[PBEsol] GaCo3, (100) slab, about 7 Å thick, with Sn for the outermost Ga: vacuum work function = 4.7 eV
[HSE06] monoclinic ordered Cd0.5Hg0.5Se0.25S0.75 (Cm): computed VBM–CBM gap = 0.7 eV
[r2SCAN] wurtzite BP (P63mc), Sb substituting for P, 1 in 36: unit-cell parameter a = 3.205 angstrom, cell length c = 5.318 angstrom, average of the 4 shortest interatomic distances from the doping site = 2.160 angstrom, ΔV/V (per-atom volumes) = 1.320 %
[SevenNet-l3i5 (machine-learned potential)] Cr12IrRh3 (Fm-3): mean atomic volume = 12 Å^3/atom
[MS0] tetragonal AlGa2MgCa (100) surface (I-4m2), 6.4 Å film (remark: doubtful: it includes the strain energy of another functional's geometry): surface energy = 1.1 J m⁻²
[rVV10] tetragonal BaH5O3Br (P4/nmm), tellurium dopant on a bromine site, 1 in 4: net spin magnetization integrated over the cell = 1 μ_B, largest local magnetic moment (spin contribution) = 0.683 μ_B
[r2SCAN] monoclinic ordered Mn4OsSi0.5Ge0.5 (C2/m): E_f = 0.0 eV atom⁻¹
[r²SCAN+SOC] α-molybdenum diboride (P6/mmm), yttrium dopant on a molybdenum site, 1 in 8: substitutional energy = -1.5 eV
[PBEsol] monoclinic ordered Cd0.6Zn0.4Te (Cm): me* = 0.06 mₑ
[HSE06] CaHfV2O8 (I-4m2), (100) surface, 10.5 Å film: electron affinity χ = 4.4 eV
[optB88-vdW] triclinic GaZn3Ba3 (P-1), potassium dopant on a barium site (7-fold site), 1 in 12 (remark: doubtful: it includes the strain energy of another functional's geometry): substitutional energy = 0.6 eV
[BEEF-vdW] rhombohedral FeY7I12 (R-3): largest local magnetic moment (spin contribution) = 0.242 μ_B
[MS-PBEl] Y2Ni3B6 (Cmmm), (010) surface, 12.9 Å film: DOS near EF (about ±0.2 eV) = 0.488 states/eV per atom
[SevenNet-l3i5 (machine-learned potential)] Yb2PdIr3 (R-3m): mean atomic volume = 18 Å^3/atom
[HSE06+D3(BJ)] monoclinic Mo3TiS7Se (Pm), neutral sulfur vacancy (site 3 of 7), 24-atom cell: DOS near EF (about ±0.4 eV) = 0.112 states/eV per atom
[HSE12] monoclinic KCNSe (010) surface (P21/c), 11.2 Å film: computed VBM–CBM gap = 4.9 eV
[PBEsol] tetragonal ZnCe2BaS5 (I4/mcm): computed max. energy gap near EF = 0.893 eV, computed E_LUMO − E_HOMO = 0.000 eV
[r²SCAN+rVV10] monoclinic InCdAg3Au4 (Cm): DOS near EF (about ±0.4 eV) = 0.289 states/eV per atom
[PBEsol] triclinic Ga2Au8Sb (P-1), neutral gallium-on-gold antisite defect (11-fold site), 33-atom cell: DOS near EF (about ±0.4 eV) = 0.296 states/eV per atom
[HSE06] cubic cesium hexafluorostannate(IV) (Cs2SnF6) (Fm-3m): c44 = 4.84 GPa, Poisson's ratio from the Hill-averaged bulk and shear moduli = 0.322
[rev-vdW-DF2] orthorhombic AgW7 (100) surface (Cmmm), 7.9 Å film: vacuum work function = 4.4 eV
[vdW-DF2] TaMo6 (R-3m), (0001) surface, 12.7 Å film (remark: doubtful: it includes the strain energy of another functional's geometry): surface energy = 2.7 J m⁻²
[PBEsol] Cu3SbTe4 (I-42m), neutral Cu-on-Sb antisite, 40-atom cell, from the pure elements: energy of formation = 0.2 eV
[HLE17] CsAcS2 (R-3m): computed smallest valence-to-conduction band gap at the same k-point = 3.795 eV
[r2SCAN] Bi2Sb2Ga2Te9, nanosheet: electron affinity χ = 4.2 eV
[r2SCAN] VFe4Ga3 (I4/mmm), neutral Ga-on-Fe antisite, 32-atom cell, from the pure elements (remark: doubtful: it relaxed to a cell whose proportions differ from the given one's by over 8%): energy of formation = 0.6 eV
[SOGGA] BeK2Rb2As2, (11-20) slab, about 8 Å thick (on the ordered crystal's own axes), with Zn for the outermost Be: electron affinity χ = 2.5 eV
[PBEsol] orthorhombic ordered Hf0.2Zr0.4Ti0.4N (010) surface (Immm), 8.9 Å film: surface energy = 1.6 J m⁻²
[HSE06] triclinic CdAgLiGeSe3Te (P1): mass per unit volume = 5.108 g/cm3, mean nearest-neighbour distance = 2.493 angstrom, average distance from Li to its 4 nearest neighbors = 2.584 angstrom, average distance from Ag to its 4 nearest neighbors = 2.686 angstrom
[AM05] orthorhombic ordered Ba0.5Ca0.5Ga3Si0.5Ge0.5 (Amm2): DOS near EF (about ±0.4 eV) = 0.276 states/eV per atom
[BEEF-vdW] tetragonal CuTi3 (P4/mmm), neutral titanium vacancy (next to 4 Cu and 8 Ti), 32-atom cell, Cu-rich (remark: doubtful: it includes the strain energy of another functional's geometry): energy of formation = 2.1 eV
[BLYP] CdPt2Ca2, (010) slab, about 9 Å thick, with Au for the outermost Pt (remark: doubtful): DOS near EF (about ±0.2 eV) = 0.508 states/eV per atom